Computed values

Q: What does r²SCAN give for bismuth incorporated on the germanium sublattice (Bi_Ge) in cubic indium digermanate (substituted fraction x = 1/8) (remark: doubtful: the moment doesn't fit the electron count, so bands are partly filled on this k-mesh)?
A: The M_tot per cell is 0.889 Bohr magnetons and the maximum spin magnetic moment on a single atom is 0.164 Bohr magnetons.

Q: What does PBEsol+U give for nitrogen incorporated on the oxygen sublattice (N_O) (site 2 of 2) in orthorhombic perovskite lanthanum orthochromite (8.33% N doping) (remark: not the ground state)?
A: The M_tot per cell is 11 Bohr magnetons and the maximum spin magnetic moment on a single atom is 2.805 Bohr magnetons.

Task: estimate the LDA result for a neutral silicon monovacancy (V_Si) (site 4 of 4) in Ge₂Si [P3m1] (48 atoms/cell) (remark: doubtful).
Answer: M_tot per cell 0.000 Bohr magnetons

Task: estimate the r²SCAN+D3(BJ)-ATM result for strontium incorporated on the potassium sublattice (Sr_K) in KPd₂O₃ [R-3m] (substituted fraction x = 1/8).
Answer: M_tot per cell 1 Bohr magnetons and maximum spin magnetic moment on a single atom 0.194 Bohr magnetons

Task: estimate the optB88-vdW result for manganese incorporated on the magnesium sublattice (Mn_Mg) in CaMg₄Y [F-43m] (substituted fraction x = 1/16) (remark: doubtful).
Answer: M_tot per cell 3.966 Bohr magnetons

Task: estimate the PBEsol result for lead incorporated on the indium sublattice (Pb_In) in ordered In₀.₅Al₀.₅N [I-42d] (ε_biaxial = +1.2%, strain plane (001) in the ordered-cell basis, doping level 1/8) (remark: doubtful).
Answer: M_tot per cell 0.107 Bohr magnetons and maximum spin magnetic moment on a single atom 0.017 Bohr magnetons

Task: estimate the PBE+D2 result for vanadium incorporated on the molybdenum sublattice (site 3 of 4) in MoSSe [P3m1] (25% V doping) (remark: doubtful: the moment doesn't fit the electron count, so bands are partly filled on this k-mesh).
Answer: M_tot per cell 0.817 Bohr magnetons and maximum spin magnetic moment on a single atom 0.703 Bohr magnetons

Q: What does r²SCAN give for antimony incorporated on the tellurium sublattice (Sb_Te) in a sheet of WSTe (8.33% Sb doping) (remark: doubtful)?
A: The M_tot per cell is 0.000 Bohr magnetons and the maximum spin magnetic moment on a single atom is 0.000 Bohr magnetons.